{"formula": "La₂PdO₂", "sg": "I4/mmm", "xc": "HSE06", "theoretical band gap [eV]": 0.30}
{"formula": "pyrochlore Lu₂Mn₂O₇", "xc": "HSE06", "theoretical band gap [eV]": 2.73}
{"formula": "yttrium(III) iodide", "sg": "R-3", "xc": "HSE06", "theoretical band gap [eV]": 3.67}
{"formula": "CdHf(BO3)2", "sg": "R-3", "xc": "HSE06", "theoretical band gap [eV]": 5.72}
{"formula": "LiMnSb", "sg": "P4/nmm", "xc": "HSE06", "theoretical band gap [eV]": 1.28}
{"formula": "Rb₆MgCl₈", "sg": "Fm-3m", "xc": "HSE06", "theoretical band gap [eV]": 5.89}
{"formula": "C₂H₃AgN₃O₄Re", "sg": "P-1", "xc": "HSE06", "theoretical band gap [eV]": 4.02}
{"formula": "IrSnP", "sg": "P2₁/c", "xc": "HSE06", "theoretical band gap [eV]": 0.00}
{"formula": "WMo₂S₆", "sg": "P-6m2", "xc": "HSE06", "theoretical band gap [eV]": 1.43}
{"formula": "RaSrP6", "sg": "Cm", "xc": "HSE06", "theoretical band gap [eV]": 0.60}
{"formula": "Ba₅MnN₅", "sg": "C2/m", "xc": "r2SCAN", "theoretical band gap [eV]": 0.13}
{"formula": "KPaSb₂", "sg": "R-3m", "xc": "HSE06", "theoretical band gap [eV]": 1.39}